Computed values

According to PET-OMAD-S (machine-learned potential), TaAs (space group I4₁md) has a mean atomic volume of 17.1 Å^3/atom.

According to r2SCAN, Sr₃Zn₄Si₂ (space group C2/m) has a shortest Si–neighbor distance in the first coordination shell of 2.461 angstrom and a first-shell Si bond distance (max.) of 2.492 angstrom.